Simulation summary

compound	space group	system	functional	remark	result
Cd3ZnS4	P3m1	neutral Cd vacancy (site 1 of 3), 32-atom cell	revPBE	doubtful: the moment doesn't fit the electron count, so bands are partly filled on this k-mesh	total spin magnetic moment of the cell 0.930 Bohr magnetons; maximum local spin moment 0.117 Bohr magnetons
trigonal ZrTi2N3	P-3m1, trigonal	neutral antisite Zr on the Ti sublattice (Zr_{Ti}), simulation box of 24 atoms	revPBE	-	electronic DOS in a window of about ±0.4 eV centered on the Fermi energy 0.371 states/eV per atom
orthorhombic K4Ag2AsP	Amm2, orthorhombic	-	PET-OMAD-S (machine-learned potential)	-	cell volume per atom 28.1 A^3/atom
cubic Rb2SiF6 (110) surface	Fm-3m, cubic	t_film = 9.1 Å	DFT (r2SCAN)	-	surface energy σ 0.22 J/m^2
rhombohedral ordered PdSe0.75S1.25	R3, rhombohedral	-	DFT (PBEsol)	-	electronic DOS in a window of about ±0.4 eV centered on the Fermi energy 0.574 states/eV per atom
cubic RbNaTiF6	F-43m, cubic	-	hybrid DFT (HSE06)	-	calculated min. direct gap 6.959 eV
trigonal In2GaAlSb4 (11-20) surface	P3m1, trigonal	t_film = 4.5 Å	DFT (PBEsol)	-	surface energy σ 0.39 J/m^2
TaNbC	-	(11-20)-cut slab, ~9 Å thick, outermost Ta replaced by V	DFT (PBEsol)	-	electronic DOS in a window of about ±0.2 eV centered on the Fermi energy 0.611 states/eV per atom; spin polarisation near the Fermi level 24.38 %; maximum local spin moment 0.449 Bohr magnetons